Simulation summary

Zr₂WTi₂C₅ (R3m), R3m order with 12% unlike pairs
functional: GGA-PBEsol
average volume per atom: 11.0 Å^3/atom

BaPdAuGa (R3m)
functional: optPBE-vdW
average volume per atom: 25.3 Å^3/atom

TaTiVSnS8 (P2/m)
functional: vdW-DF2
calculated bandgap: 0.00 eV

IBrCl₂ (P-1)
functional: r²SCAN+D3(BJ)
calculated minimum direct band gap: 1.694 eV

Hg2Ge2TeSe (P21/m)
functional: HSE
calculated bandgap: 0.00 eV

Pd3Cu2AgIn2 (R3m)
functional: optB88-vdW
remark: doubtful: it includes the strain energy of another functional's geometry
formation enthalpy: -0.21 eV/atom

K₂HfPoO₆ (Fm-3m)
functional: SCAN+rVV10
calculated minimum direct band gap: 0.946 eV

Ca₂Sr₂SiGe (P-4m2)
functional: HSE
average volume per atom: 34.1 Å^3/atom

SrBiFeTiO₆ (R3)
functional: HSE
remark: not the ground state
formation enthalpy: -2.33 eV/atom

Zr4PSe5 (C2/m)
functional: DFT-LDA
density of states within about 0.2 eV of the Fermi energy: 0.348 states/eV per atom

Ti₅RuFe₄ (P4/mmm), +1.6% uniaxial strain along [110]
functional: BEEF-vdW
average volume per atom: 13.4 Å^3/atom

TaCo₃ (P6₃/mmc)
functional: SCAN
remark: doubtful: it includes the strain energy of another functional's geometry
formation enthalpy: -0.12 eV/atom